Task: estimate the r2SCAN ΔSCF result for a Zn atom (with a share of the trapped electrons; neighbours O at 1.88 and 2.10 Å; nearest metal Ga at 2.50 Å; 1.52 Å from the defect) at an O vacancy (charge 0; the missing O was bonded to 2 In, 1 Ga and 1 Zn; nearest metals Zn at 1.5 Å, Ga at 1.6 Å, In at 2.3 Å, In at 2.6 Å and Zn at 3.8 Å) in low-density amorphous InGaZnO4 (5.53 g/cm³) (remark: not checked against measurements; a learned potential made the glass).
Answer: Zn 2p core-level binding energy shift relative to the Zn average in the defect-free film 0.53 eV